[Ru(C<sub>2</sub>H<sub>3</sub>O<sub>2</sub>)<sub>2</sub>(H<sub>2</sub>O)<sub>4</sub>] in water, octahedral, singlet, ligand bound by 2 carboxyl O; ligand, in any protonation state: acetate; B3LYP-D4/C-PCM with no outer waters; Ru–O(carboxyl) distance 2.091 Å; shortest Ru–OH2 bond length 2.138 Å; maximum Ru–O(water) bond length 2.167 Å